Calculated properties

r2SCAN-L predicts that a (11-20)-oriented surface of BaSrF2 in R-3m, No. 166 (11.0-Å-thick slab) (remark: doubtful: it includes the strain energy of another functional's geometry) has a surface energy of 0.42 J/m2.
HSE predicts that a (010)-oriented surface of BaMnF4 (barium manganese fluoride) in Cmc21, No. 36 (15.1-Å-thick slab) (remark: not the ground state) has a mean distance to the nearest neighbour of 2.176 Å, a distance between the film's outermost nuclei of 13.58 Å and a shortest distance between two atoms of 2.042 Å.
r²SCAN predicts that Cl substituting for S in AgHS in Ama2 (1 in 8) has a calculated widest gap near the Fermi level of 0.976 eV and a calculated gap between filled and empty levels of 0.000 eV.
r2SCAN+D3(BJ) gives a nanosheet of HfNbS2Te2 in P2/m, No. 10 (2-layer stack) a mean distance to the nearest neighbour of 2.604 Å, a height between the outermost atoms of 10.35 Å and a mean spacing of the layers of 6.522 Å.
r²SCAN gives a (11-20)-oriented surface of NaCrSe2 in R3m, No. 160 (9.3-Å-thick slab) a surface energy of 0.76 J/m2.
GGA-PBEsol predicts that a (110)-oriented surface of Cs2RbScF6 in Fm-3m, No. 225 (9.9-Å-thick slab) has an ionization energy of 7.23 eV.
r²SCAN gives the (110) surface of Fe4Ge in I4/m (8.7 Å film) a net magnetic moment of 2.07 μB/atom.
r²SCAN predicts that a (10-10)-oriented surface of YPd2Sn in P63/mmc, No. 194 (7.8-Å-thick slab) has a mean distance to the nearest neighbour of 2.721 Å, a distance between the film's outermost nuclei of 6.218 Å and a shortest distance between two atoms of 2.637 Å.
MACE-MPA-0 (machine-learned potential) predicts that beryllium on the antimony site (5-fold site) in stibnite (antimony trisulfide) (substitution level 1/16) (remark: doubtful: it includes the strain energy of another functional's geometry) has a substitution energy of -0.38 eV.
r²SCAN gives the (100) surface of Sr2CuO2ClBr in I4mm (5.9 Å film) a calculated band gap of 0.00 eV.
GGA-PBEsol predicts that Cu substituting for Pt (10-fold site) in ZrPt7Ge2 in Fmmm (1 in 21) has a density of states within about 0.4 eV of the Fermi level of 0.303 states/eV per atom.
HSE12s gives HfZrW2C4 in C2/m a density of states within about 0.2 eV of the Fermi level of 0.234 states/eV per atom.
r²SCAN predicts that yttrium on the scandium site in Sc2IrCo in P4/mmm, No. 123 (substitution level 1/16) has a density of states within about 0.4 eV of the Fermi level of 0.390 states/eV per atom, a spin polarisation near the Fermi level of 1.00 %, a net spin moment of the cell of 3.134 μB and a largest spin moment on one atom of 1.263 μB.
r²SCAN predicts that Ba8Sr6Ir in R-3, No. 148 has a density of states within about 0.4 eV of the Fermi level of 1.229 states/eV per atom.
r2SCAN+SOC predicts that Mo3Al8 in C2/m, No. 12 has a volume of 14.9 Å³/atom.
GGA-PBEsol predicts that InGaAl2O6 in C2/c, No. 15 (remark: without LO-TO splitting) has a highest zone-center phonon frequency of 863 cm-1.